crystal & system & theory & remark & broken back-bond count per simulation cell \\
\hline
hydroxylated anatase TiO2(001) with 4.7 × 10¹⁴ terminal OH cm⁻² and 3.1 × 10¹⁴ adsorbed HCl cm⁻² & 1.28 nm² cell & r2SCAN+rVV10 & - & 0.0 \\
rearranged bare monoclinic HfO2(001) after replacement of 2.8 O/nm² with 2 Br each & 1.05 nm² cell & r2SCAN+rVV10 & a rebuilt layer, which a real surface needn't reach & 4 \\
Cu(100) surface carrying 1.0 adsorbed hydrogen atoms per nm², with no termination before adsorption & 1.01 nm² cell & r2SCAN+rVV10 & - & 0.0 \\
(2×1)-reconstructed Si(100) with one H on every dimer atom after H→Br exchange of 0.8 per nm² & 1.18 nm² cell & r2SCAN+rVV10 & - & 0.0 \\